[SevenNet-l3i5 (machine-learned potential)] Ru2PtCuAl in I4mm: lowest zone-centre optic mode frequency (negative when imaginary) = 100.2 cm^-1
[DFT-r2SCAN] HfTiSe4 in P21/m, P21/m order with 50% unlike pairs (remark: doubtful: it includes the strain energy of another functional's geometry): formation energy from the elements = -1.28 eV/atom
[r2SCAN+D3(BJ)] MgZnCl4, sheet (remark: doubtful: it includes the strain energy of another functional's geometry): formation energy from the elements = -1.74 eV/atom
[DFT-r2SCAN] TaTi2C2Si in P-6m2, uniaxial [11-20] strain of -0.8%: unit-cell edge length c = 17.70 Å, crystallographic density Dx = 7.439 g/cm^3, avg. NN distance rNN = 2.229 Å, shortest bond length from Si to its first coordination sphere = 2.658 Å, longest center-to-vertex distance in the Si coordination polyhedron = 2.693 Å, avg. transverse strain εT = 0.214 %
[DFT-r2SCAN] Sn2OF2 in C2/m (remark: doubtful): hole eff. mass (directional harmonic avg.) = 0.742 m₀
[AM05] Si5GeN8 in Cc, strained +2.25% in shear between [001] and [010] (remark: doubtful): hole eff. mass (directional harmonic avg.) = 1.387 m₀
[PET-MAD-S 1.6 (machine-learned potential)] TiNbCN in Cm: cell volume per atom = 10.5 Å^3/atom
[DFT-PBEsol] Nb5C6 in P6_3/mcm, strained +1.8% in shear between [11-20] and [0001]: density of states within about 0.4 eV of the Fermi energy = 0.342 states/eV per atom, strain energy per atom = 1.780 meV atom⁻¹, shear stress = 2.712 GPa
[DFT-PBEsol] KLiTe in P4/nmm, +1.5% biaxial strain in the (001) plane: strain energy per atom = 1.376 meV atom⁻¹, average in-plane stress (σxx + σyy)/2 (tensile > 0) = 0.530 GPa
[DFT-PBE] CsTlPb2F6 in R3, -1% (0001) biaxial strain: unit-cell parameter a = 6.829 Å, unit-cell edge length c = 16.66 Å, crystallographic density Dx = 6.411 g/cm^3, avg. NN distance rNN = 2.517 Å, shortest bond length from Cs to its first coordination sphere = 3.027 Å, longest center-to-vertex distance in the Cs coordination polyhedron = 3.211 Å
[DFT (LDA)] antiperovskite Gd3AlC, +1% biaxial strain in (001), no Poisson relaxation (remark: doubtful): density of states within about 0.2 eV of the Fermi energy = 0.522 states/eV per atom, DOS spin polarization near EF = -19.69 %
[rev-vdW-DF2] TiMo3Se4Te4 in Pm: unit-cell parameter a = 6.181 Å, unit-cell parameter b = 3.437 Å, unit-cell edge length c = 13.36 Å, crystallographic density Dx = 6.881 g/cm^3, avg. NN distance rNN = 2.613 Å, β (conventional cell) = 98.77 degrees